Compound & Symmetry & Theory & Result \\
\hline
Ti2NiGe2 & C2/m & hybrid DFT (HSE06) & calculated energy gap 0.00 eV \\
La2IrPd & P21/m & DFT (r2SCAN) & bare intraband plasma frequency ħω_p 4.22 eV; minimum unscreened ħω_p over polarizations 3.79 eV; energy of the lowest-lying plasmon 10.91 eV; solar absorptance at zero transmittance 46 %; visible light transmittance of a 10 nm film 20 %; width of the hyperbolic frequency range 0.00 eV \\